Benchmark for Y2MnS4 (Cmc21)

Density
- calculated, DFT-PBE: 3.99 g/cm³
- calculated, DFT-r2SCAN: 3.97 g/cm³
- calculated, r2SCAN+rVV10: 4.02 g/cm³
- calculated, DFT-HSE06: 3.97 g/cm³
- expt.: 3.94 g/cm³ (MnY2S4 type)